Simulation summary

Task: estimate the HSE06-D3(BJ)//r2SCAN+rVV10 with a ωB97M-V cluster correction result for the reaction O-WCl5* + NH3 → O-WCl4(NH2)* + HCl (co-reactant's ligand exchange; following O-H* + WCl6 → O-WCl5* + HCl; the grafted W is bonded to one O of the surface) on α-cristobalite SiO2(101) slab with 4.9 single Si–OH groups per square nanometer of surface (1.63 nm² supercell) (remark: not checked against measurements).
Answer: reactant Ead (negative for exothermic adsorption) -0.61 eV, final-state energy with the by-product desorbed, referenced to the isolated reactants -0.25 eV, ΔE (separated reactants → adsorbed products, before desorption) -0.50 eV and desorption energy of the gaseous byproduct 0.25 eV